Calculations on Ca2BiTaO6 (space group I4/m) with SevenNet-l3i5 (machine-learned potential) yield a lowest optical phonon at the zone centre (negative if imaginary) of -197.8 cm⁻¹. Calculations on wurtzite gallium mononitride (+4.5% (0001) biaxial strain) with GGA-PBEsol yield an energy relative to the unstrained cell of 52.88 meV/atom.